{"compound": "CaGeO5Zr", "space_group": "C2/c, #15", "system": "+1.6% isotropic strain within the (001) plane", "method": "optB86b-vdW", "calculated smallest direct gap [eV]": 3.814}